When the 12 non-hydroxyl O atoms (those within 4 Å of the defect) at interstitial H (charge +1; as a hydroxyl; nearest metals Ga at 2.4 Å, Zn at 2.5 Å, Zn at 2.5 Å, Zn at 2.7 Å and Zn at 2.7 Å) in amorphous Ga-Zn oxide (Ga:Zn = 1:2) is calculated with r2SCAN (remark: not checked against measurements; a learned potential made the glass; includes a lasting rearrangement of the glass; without the cell's charged background, about 0.2 eV higher per unit of positive charge), the average initial-state O 1s core-level binding energy shift relative to the same atoms in the defect-free structure is -0.04 eV.
When the 12 non-hydroxyl O atoms (those within 4 Å of the defect) at interstitial H (charge -1; as a hydroxyl; nearest metals Ga at 2.5 Å, Ga at 2.5 Å, In at 2.6 Å, In at 2.7 Å and In at 2.8 Å) in amorphous In-Ga-Zn oxide (In:Ga:Zn = 4:1:1) is calculated with r2SCAN (remark: not checked against measurements; a learned potential made the glass; the structure isn't a minimum in HSE06; metals trap two of the electrons, and in HSE06 such forms are almost never as stable as charge +1; without the cell's charged background, about 0.2 eV higher per unit of positive charge), the average initial-state O 1s core-level binding energy shift relative to the same atoms in the defect-free structure is 0.05 eV.
We ran r2SCAN on the 11 O atoms (those within 4 Å of the defect) at interstitial H (charge -1; as H on metal; nearest metals Ga at 1.5 Å, Zn at 2.8 Å, Zn at 2.9 Å, Ga at 3.1 Å and Ga at 3.2 Å) in amorphous Ga-Zn-O with Ga:Zn = 1:1 (remark: not checked against measurements; a learned potential made the glass; usually not the lowest form at this charge; without the cell's charged background, about 0.2 eV higher per unit of positive charge) and found that its average initial-state O 1s core-level binding energy shift relative to the same atoms in the defect-free structure is -0.28 eV.
When the 13 non-hydroxyl O atoms (those within 4 Å of the defect) at interstitial H (charge -1; as a hydroxyl; nearest metals Ga at 2.4 Å, Ga at 2.4 Å, Ga at 2.9 Å, Ga at 3.3 Å and Ga at 3.4 Å) in am-Ga2O3 is calculated with r2SCAN (remark: not checked against measurements; a learned potential made the glass; metals trap two of the electrons; includes a lasting rearrangement of the glass; without the cell's charged background, about 0.2 eV higher per unit of positive charge), the average initial-state O 1s core-level binding energy shift relative to the same atoms in the defect-free structure is -0.01 eV.
We ran r2SCAN on the 12 O atoms (those within 4 Å of the defect) at an O vacancy (charge +2; the missing O was bonded to 1 In and 3 Zn; nearest metals Zn at 1.8 Å, In at 2.5 Å, Zn at 2.5 Å, Zn at 2.6 Å and In at 3.3 Å) in amorphous In-Zn-O with In:Zn = 1:2 (remark: not checked against measurements; a learned potential made the glass; includes a lasting rearrangement of the glass; without the cell's charged background, about 0.2 eV higher per unit of positive charge) and found that its average initial-state O 1s core-level binding energy shift relative to the same atoms in the defect-free structure is 0.11 eV.
When the 10 O atoms (those within 4 Å of the defect) at interstitial H (charge -1; as H on metal; nearest metals Ga at 1.8 Å, In at 2.1 Å, In at 2.3 Å, In at 3.0 Å and Ga at 3.3 Å) in amorphous In-Ga-O with In:Ga = 1:1 is calculated with r2SCAN (remark: not checked against measurements; a learned potential made the glass; usually not the lowest form at this charge; without the cell's charged background, about 0.2 eV higher per unit of positive charge), the average initial-state O 1s core-level binding energy shift relative to the same atoms in the defect-free structure is -0.17 eV.
We ran r2SCAN on the 12 non-hydroxyl O atoms (those within 4 Å of the defect) at interstitial H (charge -1; as a hydroxyl; nearest metals Ga at 2.4 Å, Ga at 2.5 Å, Ga at 2.6 Å, Ga at 2.6 Å and In at 2.8 Å) in amorphous In-Ga-O with In:Ga = 1:2 (remark: not checked against measurements; a learned potential made the glass; metals trap two of the electrons, and in HSE06 such forms are almost never as stable as charge +1; includes a lasting rearrangement of the glass; without the cell's charged background, about 0.2 eV higher per unit of positive charge) and found that its average initial-state O 1s core-level binding energy shift relative to the same atoms in the defect-free structure is -0.17 eV.
We ran r2SCAN on the 13 O atoms (those within 4 Å of the defect) at an O vacancy (charge +2; the missing O was bonded to 3 Ga; nearest metals Ga at 1.6 Å, Ga at 2.3 Å, Ga at 3.0 Å, Ga at 3.2 Å and Ga at 3.3 Å) in amorphous In-Ga-Zn oxide (In:Ga:Zn = 1:4:1) (remark: not checked against measurements; a learned potential made the glass; includes a lasting rearrangement of the glass; without the cell's charged background, about 0.2 eV higher per unit of positive charge) and found that its average initial-state O 1s core-level binding energy shift relative to the same atoms in the defect-free structure is 0.08 eV.